Task: estimate the GGA-PBE result for WNbAlC [P-3m1] (remark: doubtful: it includes the strain energy of another functional's geometry).
Answer: formation enthalpy -0.29 eV/atom

Q: What does MACE-MPA-0 (machine-learned potential) give for Mg2Hg3Te5 [Imm2]?
A: The formation enthalpy is -0.46 eV/atom.

Task: estimate the MACE-MPA-0 (machine-learned potential) result for HfMoC [Pnma].
Answer: formation enthalpy -0.41 eV/atom

Q: What does PBE+D3(BJ) give for Sn5S7Se3 [P3m1] (P3m1 order with 10% unlike pairs)?
A: The formation enthalpy is -0.49 eV/atom.

Task: estimate the r²SCAN result for Y<sub>4</sub>Sc<sub>3</sub>GaN<sub>8</sub> [P2/m] (remark: doubtful: it includes the strain energy of another functional's geometry).
Answer: formation enthalpy -1.78 eV/atom

Q: What does GGA-PBEsol give for LaSrBi [Imm2]?
A: The formation enthalpy is -0.68 eV/atom.

Q: What does MACE-MPA-0 (machine-learned potential) give for RbGaTe<sub>2</sub> [P6<sub>3</sub>/mmc]?
A: The formation enthalpy is -0.50 eV/atom.

Q: What does GGA-PBEsol give for Rh<sub>5</sub>Ni [P-6m2]?
A: The formation enthalpy is 0.07 eV/atom.

Q: What does GGA-PBEsol give for Hg4Se3Te [Pmm2]?
A: The formation enthalpy is -0.18 eV/atom.

Q: What does MACE-MPA-0 (machine-learned potential) give for MoNi<sub>2</sub>Al [Fm-3m]?
A: The formation enthalpy is -0.17 eV/atom.

Task: estimate the GGA-PBE result for MnSi12C2 [Imma].
Answer: formation enthalpy 0.33 eV/atom

Q: What does LDA give for CdSnO<sub>2</sub> [I4mm]?
A: The formation enthalpy is -1.41 eV/atom.

Q: What does rev-vdW-DF2 give for B3 lithium chloride?
A: The formation enthalpy is -2.00 eV/atom.
Experiment gives LiCl (phase not stated) a formation enthalpy of -409 kJ/mol (standard enthalpy).

Q: What does TPSS give for ZrSeTe [P-6m2] (remark: doubtful: it includes the strain energy of another functional's geometry)?
A: The formation enthalpy is -1.00 eV/atom.

Q: What does r²SCAN give for MnFeNi<sub>6</sub> [P4/mmm] (remark: doubtful: it includes the strain energy of another functional's geometry)?
A: The formation enthalpy is -0.18 eV/atom.

Q: What does r²SCAN give for InGaAlAs<sub>3</sub> [Imm2] (remark: doubtful: it includes the strain energy of another functional's geometry)?
A: The formation enthalpy is -0.47 eV/atom.